Computed values

BaAg₂Sn₂(103) surface in I4/mmm
functional: DFT (r2SCAN)
adsorption energy of H by r2SCAN: 0.03 eV
adsorption energy of Cl by r2SCAN: -1.76 eV
adsorption energy of H less that of Cl by r2SCAN: 1.79 eV

CoGaGe(100) surface in P2₁/m
functional: DFT (r2SCAN)
adsorption energy of H by r2SCAN: -0.075 eV
adsorption energy of CO by r2SCAN: -1.07 eV
adsorption energy of H less that of CO by r2SCAN: 0.99 eV

Ba₇Bi₃O₂(001) surface in I4/mmm
functional: DFT (r2SCAN)
adsorption energy of H by r2SCAN: -1.13 eV

V₄MoMn(110) surface in P4/mmm
functional: DFT (r2SCAN)
adsorption energy of H by r2SCAN: -0.98 eV
adsorption energy of N by r2SCAN: -2.82 eV
adsorption energy of H less that of N by r2SCAN: 1.84 eV

FeCo2B in Pnma, (110) surface
functional: DFT (r2SCAN)
adsorption energy of H by r2SCAN: -0.766 eV
adsorption energy of CO by r2SCAN: -1.92 eV
adsorption energy of H less that of CO by r2SCAN: 1.15 eV

fluorite-type AuAl₂(111) surface
functional: DFT (r2SCAN)
adsorption energy of H by r2SCAN: -0.272 eV
adsorption energy of CO by r2SCAN: -0.87 eV
adsorption energy of H less that of CO by r2SCAN: 0.60 eV

CaIrO₃(130) surface in Cmcm, slab: large
functional: DFT (r2SCAN)
adsorption energy of H by r2SCAN: -0.87 eV
adsorption energy of CH3 by r2SCAN: -0.08 eV
adsorption energy of H less that of CH3 by r2SCAN: -0.79 eV

MnPd₃(102) surface in P4/mmm
functional: DFT (r2SCAN)
adsorption energy of H by r2SCAN: -0.65 eV
adsorption energy of O by r2SCAN: 0.11 eV
adsorption energy of H less that of O by r2SCAN: -0.76 eV

DyCdIn(112̄1) surface in P6̄2m
functional: DFT (r2SCAN)
adsorption energy of H by r2SCAN: -0.745 eV
adsorption energy of CO by r2SCAN: -1.53 eV
adsorption energy of H less that of CO by r2SCAN: 0.78 eV

CaPtSi3 in I4mm, (100) surface
functional: DFT (r2SCAN)
adsorption energy of H by r2SCAN: -0.279 eV
adsorption energy of CO by r2SCAN: -1.00 eV
adsorption energy of H less that of CO by r2SCAN: 0.72 eV

V2MnSi6 in C222, (001) surface
functional: DFT (r2SCAN)
adsorption energy of H by r2SCAN: -0.335 eV

VFeAs2 in Pbcn, (001) surface, slab: large
functional: DFT (r2SCAN)
adsorption energy of H by r2SCAN: -0.28 eV
adsorption energy of OH by r2SCAN: -0.499 eV
adsorption energy of H less that of OH by r2SCAN: 0.22 eV

Cd2SeS in P-4m2, (112) surface
functional: DFT (r2SCAN)
adsorption energy of H by r2SCAN: 1.21 eV
adsorption energy of Cl by r2SCAN: 0.63 eV
adsorption energy of H less that of Cl by r2SCAN: 0.58 eV

Pt₂Bi₃Sb(100) surface in P2₁
functional: DFT (r2SCAN)
adsorption energy of H by r2SCAN: -0.071 eV
adsorption energy of CO by r2SCAN: -0.96 eV
adsorption energy of H less that of CO by r2SCAN: 0.89 eV

Rb₃As(101̄0) surface in P6₃/mmc
functional: DFT (r2SCAN)
adsorption energy of H by r2SCAN: -0.15 eV

BaLa₂Mn₆Si₆(001) surface in I4/mmm
functional: DFT (r2SCAN)
adsorption energy of H by r2SCAN: -0.50 eV
adsorption energy of S by r2SCAN: -2.20 eV
adsorption energy of H less that of S by r2SCAN: 1.71 eV